RPBE//rev-vdW-DF2 predicts that the loss of O from cyclo[CH(O)CHCHCHCHCH](a) to yield C6H6(a) + O(a) on Rh(100) (remark: not checked against measurements) has a reaction energy (each species adsorbed separately) of -1.20 eV.
rev-vdW-DF2 gives Al(CH3)2Cl2* → Al(CH3)2Cl* + Cl* on the Al-terminated Ni2Al3(10-11) surface (remark: this method puts whole depositions too far uphill) a reaction energy (each species adsorbed separately) of -0.33 eV.
rev-vdW-DF2 predicts that the reaction ScCp2Cl* → ScCpCl* + (Cp)* on Sc/Si-terminated ScSi(010) (axes c < a < b) (remark: this method puts whole depositions too far uphill) has a reaction energy (each species adsorbed separately) of -0.01 eV.
r2SCAN+rVV10//rev-vdW-DF2 predicts that the reaction Ni(acac)* → Ni* + acac* on Ni/Si-terminated NiSi(010) (axes b < a < c) (acac: acetylacetonate) (remark: this method puts whole depositions too far uphill) has a reaction energy (each species adsorbed separately) of -1.51 eV.
optB88-vdW//rev-vdW-DF2 predicts that the reaction SiH3CH3* → CH3* + SiH3* on Si-terminated tetragonal WSi2(112) precovered with 14.5 Si per nm² (1.24 nm² cell) (remark: not checked against measurements; the surface itself rearranges; the layer rearranges into a lower form than its reference; an adsorbed state may be short-lived; the search may have missed a lower arrangement of the layer) has a reaction energy (each species adsorbed separately) of -1.92 eV.
optB88-vdW//rev-vdW-DF2 gives Ni(CH3)Cl* → NiCl* + CH3* on Ni(111) (remark: this method puts whole depositions too far uphill) a reaction energy (each species adsorbed separately) of 0.18 eV.
rev-vdW-DF2 predicts that dissociation of adsorbed O2 into 2 adsorbed O on Ru(10-15) precovered with 2.4 N,N'-dimethylacetamidinate per nm² (1.69 nm² cell, Me-amd: N,N'-dimethylacetamidinate) (remark: not checked against measurements; an adsorbed state may be short-lived; it may split as it lands) has a reaction energy (each species adsorbed separately) of -3.49 eV.
rev-vdW-DF2 predicts that the surface step CH3C(CH3)O* + O* → CH3C(CH2)O* + OH* on the (110) face of tungsten (remark: not checked against measurements) has a reaction energy (each species adsorbed separately) of 0.56 eV.
r2SCAN on r2SCAN+rVV10 geometries gives the reaction Ga-O + HCl → Ga-Cl + H-O of one molecule with one Ga-O bond in Ga2O3 with an amorphous structure (one 1.79 Å bond screened for low saddle-point and product energies, nearest neighbours 4 O for the attacked Ga and 2 Ga for the leaving O, whose bond angle is 103°) (remark: the same calculation in r2SCAN+rVV10 missed its lab check on reaction energies; a learned potential made the glass; other bonds change too; the search is unsure in glasses with a metal; the molecule falls apart with no barrier; the attacked bond doesn't fully break) a reaction energy (from the free gas and the empty glass, negative if favourable) of -1.30 eV.
optB88-vdW//rev-vdW-DF2 gives CCHCHCC* → CHCHCC* + C* on Al/Ru-terminated RuAl(110) (remark: not checked against measurements) a reaction energy (each species adsorbed separately) of 0.26 eV.
RPBE//rev-vdW-DF2 gives the reaction MeCpH* → (MeCp)* + H* on Si-terminated ZrSi2(021) (axes c < a < b) (MeCpH: 1-methylcyclopentadiene) (remark: not checked against measurements) a reaction energy (each species adsorbed separately) of -0.29 eV.
r2SCAN+rVV10//rev-vdW-DF2 predicts that Pt(CH3C(O)CHC(CH2)O)(acac)* → Pt(acac)* + CH3C(O)CHC(CH2)O* on the Pt(111) surface (acac: acetylacetonate) (remark: this method puts whole depositions too far uphill) has a reaction energy (each species adsorbed separately) of 0.66 eV.
RPBE//rev-vdW-DF2 predicts that adsorbed CH2CCHCCH2 → adsorbed CH2CCHCCH + adsorbed H on η2-CuAl(001) with Al/Cu termination, lattice axes labelled so that b < c < a (remark: not checked against measurements) has a reaction energy (each species adsorbed separately) of 0.64 eV.
optB88-vdW//rev-vdW-DF2 predicts that scission of surface-bound Ti(CH3)Cl2 into surface-bound TiCl2 and CH3 on the N/Ti termination of TiN(100) (remark: this method puts whole depositions too far uphill) has a reaction energy (each species adsorbed separately) of 0.59 eV.
PBE0-D3(BJ) on r2SCAN+rVV10 geometries gives the reaction In-O + H2S → In-SH + H-O of one molecule with one In-O bond in amorphous In2O3 (at one 2.36 Å bond picked for a low transition state, with the attacked In bonded to 6 O, and the leaving O to 4 In at angles of 93°, 93° and 134° to the bond) (remark: the same calculation in r2SCAN+rVV10 missed its lab check on reaction energies; a learned potential made the glass; other bonds change too; the search is unsure in glasses with a metal; the molecule falls apart with no barrier) a reaction energy (from the free gas and the empty glass, negative if favourable) of 1.29 eV.
r2SCAN on r2SCAN+rVV10 geometries gives the reaction Si-H + HBr → Si-Br + H2 of one molecule with one Si-H bond in amorphous silicon nitride with excess silicon and 13 at.% incorporated H (SiN:H, simulated as Si52N56H16) (representative Si–H bond (1.48 Å) at an Si with 1 H, 2 N and 1 Si neighbours, the leaving H having 1 Si neighbours) (remark: the same calculation in r2SCAN+rVV10 missed its lab check on reaction energies; the glass is a bond-switching model) a reaction energy (from the free gas and the empty glass, with the by-product removed to the gas, negative if favourable) of 0.16 eV.
HSE06-D3(BJ)//r2SCAN+rVV10 predicts that the etch step (*Ge)3GeF + H(g) → (*Ge)2GeHF + *Ge• (H• breaking the Ge-Ge back bond) on Ge(111), with one F on each top Ge atom (1.25 nm² cell) (remark: not checked against measurements; a structure isn't fully relaxed; its electronic state is in doubt) has a reaction energy (from the separated reactants to the product) of -0.90 eV.
optB88-vdW//rev-vdW-DF2 gives the reaction CH3OH* → CH3O* + H* on Ir(111) precovered with 7.8 CO per nm² (1.03 nm² cell) (remark: not checked against measurements; the layer rearranges into a higher form than its reference, and a lower one may exist) a reaction energy (each species adsorbed separately) of 0.20 eV.
RPBE//rev-vdW-DF2 predicts that the reaction Ta(CH3O)4* → Ta(CH3O)3* + CH3O* on N-terminated ε-TaN(10-11) (remark: this method puts whole depositions too far uphill) has a reaction energy (each species adsorbed separately) of -0.29 eV.
RPBE//r2SCAN+rVV10 predicts that the etch step *Ta + *F → TaF(g) (the Ta is an adatom, and takes F from the terrace) on Ta(110) with 0.8 F per nm² on its terrace (1.23 nm² cell) (remark: not checked against measurements) has a reaction energy (to the adsorbed products, before desorption) of -0.10 eV.
RPBE//rev-vdW-DF2 predicts that the surface reaction CH3CH2OH(ads) + O(ads) → CH3CH2O(ads) + OH(ads) on Mo(110) bearing 10.7 preadsorbed O per nm² (1.12 nm² of surface per periodic cell) (remark: not checked against measurements; the layer has a lower arrangement that the search missed) has a reaction energy (each species adsorbed separately) of -0.35 eV.
HSE06-D3(BJ)//r2SCAN+rVV10 predicts that the etch step (*N)(*O)2Si(NH2) + HCl(g) → (*O)2SiCl(NH2) + *NH (HCl breaking the Si-N back bond) on amorphous Si2N2O surface with 1.7 NH2/nm², 3.4 OH/nm² and 3.4 NH/nm² (cleavage of the 1.72 Å bond of the Si initially coordinated by O at 1.63 and 1.64 Å and N at 1.71 and 1.72 Å, cell area 1.18 nm²) (remark: not checked against measurements; its edge-sharing tetrahedra may be unusually reactive; one patch of a glass that a learned potential made; one site of one small amorphous model; the surface is metastable, as it has a lower form) has a reaction energy (from the separated reactants to the product) of 0.11 eV.
rev-vdW-DF2 gives the reaction H2* + F* → HF* + H* on Al-terminated D023-ZrAl3(110) (remark: not checked against measurements) a reaction energy (each species adsorbed separately) of 1.38 eV.
ωB97M-V//r2SCAN+rVV10 predicts that the ligand transfer F* + AlCl(CH3)2 → Cl* + AlF(CH3)2, which hands Cl to a top Zn atom (originally bonded to 5 F; already with 1 Cl in place of as many F) on ZnF2(110) (simulation cell with a 1.65 nm² cross-section parallel to the surface) (remark: not checked against measurements; other bonds change too) has a reaction energy (from the separated reactants to the adsorbed products, before desorption) of -1.78 eV.
optB88-vdW//rev-vdW-DF2 predicts that the dissociation of adsorbed CH3CH(CH)O into adsorbed CH3CHCH and O on Si/Ti-terminated C54 TiSi2(131) (a < b < c setting) (remark: not checked against measurements) has a reaction energy (each species adsorbed separately) of -1.42 eV.
rev-vdW-DF2//r2SCAN+rVV10 gives the reaction SH* → S* + H* (decomposition of an adsorbed fragment; the group's H moves to a surface P atom that is three or more bonds from its site, and its S atom bonds to a surface In atom that is two bonds from its site) at two bonded surface atoms (In-SH and P-H) on otherwise clean InP(110) surface (cell cross-section 1.47 nm² parallel to the surface) (remark: not checked against measurements) a reaction energy of 0.42 eV and a reaction energy (to the product, at the best site found) of 0.36 eV.
HSE06-D3(BJ)//r2SCAN+rVV10 predicts that the ligand transfer F* + Al(CH3)3 → CH3* + AlF(CH3)2, which hands CH3 to the added Al atom (originally bonded to 5 F; already with 2 CH3 in place of as many F) on α-AlF3(01-12) with an added AlF3 monomer (simulation cell with a 1.92 nm² cross-section parallel to the surface) (remark: not checked against measurements; other bonds change too) has a reaction energy (from the separated reactants to the adsorbed products, before desorption) of -1.06 eV.
r2SCAN on r2SCAN+rVV10 geometries gives the reaction Ge-Se + HF → Ge-F + H-Se of one molecule with one Ge-Se bond in GeSe with an amorphous structure (one typical site, bond length 2.37 Å, attacked Ge bound to 2 Se and 2 Ge, leaving Se bound to 2 Ge with a bond angle of 107°) (remark: the same calculation in r2SCAN+rVV10 missed its lab check on reaction energies; a learned potential made the glass) a reaction energy (from the free gas and the empty glass, negative if favourable) of 0.60 eV.
r2SCAN+rVV10//rev-vdW-DF2 gives the bond-breaking step that turns adsorbed CH3NH2 into adsorbed CH3NH plus hydrogen adatom on Si/Ti-terminated Ti5Si3(0001) (remark: not checked against measurements; run without spin, with rev-vdW-DF2's change with spin added; the program warned about an electronic state) a reaction energy (each species adsorbed separately) of -1.84 eV.
PBE0-D3(BJ) on r2SCAN+rVV10 geometries gives the reaction Si-H + HBr → Si-Br + H2 of one molecule with one Si-H bond in non-crystalline SiCN hydrogenated to 21 at.% H (cell formula Si46N32C26H28) (site-averaged over 3 representative bonds) (remark: the same calculation in r2SCAN+rVV10 missed its lab check on reaction energies; the glass is a bond-switching model; this glass's gap and easiest reactions may be those of defects; many such bonds gave no path) a reaction energy (from the free gas and the empty glass, with the by-product removed to the gas, negative if favourable) of -0.81 eV.
r2SCAN+rVV10 predicts that the reaction Si-H + HBr → Si-Br + H2 of one molecule with one Si-H bond in hydrogenated amorphous silicon carbide (a-SiC:H, 42 at.% H, Si40C44H60 cell) (at one Si–H bond of length 1.49 Å chosen for a low saddle-point energy, with nearest neighbours 1 H and 3 C for the attacked atom and 1 Si for the leaving atom) (remark: this method missed its lab check on reaction energies; the glass is a bond-switching model) has a reaction energy (from the free gas and the empty glass, with the by-product removed to the gas, negative if favourable) of -0.72 eV.
rev-vdW-DF2 on r2SCAN+rVV10 geometries predicts that the reaction P-O + H2S → P-SH + H-O of one molecule with one P-O bond in phosphosilicate glass (PSG) with P:Si = 1:8 (Si32P4O74 model) (site-averaged over 3 representative bonds) (remark: the same calculation in r2SCAN+rVV10 missed its lab check on reaction energies; the glass is a bond-switching model) has a reaction energy (from the free gas and the empty glass, negative if favourable) of 0.89 eV.